{"formula": "tetragonal Sc2RuGaC", "sg": "P4/mmm, No. 123", "xc": "r2SCAN meta-GGA", "Sc 3d PDOS per atom integrated over occupied states": 1.8, "E_F-referenced center of mass of the occupied Sc 3d partial DOS [eV]": -2.60, "Ru 4d PDOS per atom integrated over occupied states": 7.0, "E_F-referenced center of mass of the occupied Ru 4d partial DOS [eV]": -2.87, "Ga 4s PDOS per atom integrated over occupied states": 1.3, "E_F-referenced center of mass of the occupied Ga 4s partial DOS [eV]": -6.78}
{"formula": "trigonal Sc3AgGa2", "sg": "P-3m1, No. 164", "xc": "r2SCAN meta-GGA", "Ga 4p PDOS per atom integrated over occupied states": 2.7, "E_F-referenced center of mass of the occupied Ga 4p partial DOS [eV]": -2.35}
{"formula": "hexagonal CaSc3", "sg": "P-6m2, No. 187", "xc": "r2SCAN meta-GGA", "Sc 3d PDOS per atom integrated over occupied states": 1.9, "E_F-referenced center of mass of the occupied Sc 3d partial DOS [eV]": -0.70}
{"formula": "monoclinic CsCuMnSe3", "sg": "P21/m, No. 11", "xc": "r²SCAN+rVV10", "Se 4p PDOS per atom integrated over occupied states": 4.8, "E_F-referenced center of mass of the occupied Se 4p partial DOS [eV]": -3.18}